Ta2Ag (space group P4/nmm) was studied in EAM (force field) (remark: doubtful: it relaxed to a cell whose proportions differ from the given one's by over 8%), where its Hill-averaged shear modulus GH equals 50.52 GPa, its polycrystalline Young's modulus (Hill) equals 136.0 GPa, its elastic stiffness constant C11 equals 188.6 GPa, its elastic stiffness constant C12 equals 127.7 GPa, its elastic stiffness constant C13 equals 128.3 GPa and its elastic stiffness constant C33 equals 176.5 GPa.